crystal; theory; remark; base-10 logarithm of the per-site reverse rate constant in s⁻¹ at 300 °C and unit coverages
Mo(NH)F5* → Mo(NH)F4* + F* on the Mo/N-terminated β-Mo2N(001) surface; harmonic transition-state theory on r²SCAN+rVV10//rev-vdW-DF2; the same calculation in rev-vdW-DF2 missed its lab check on barriers; -9.7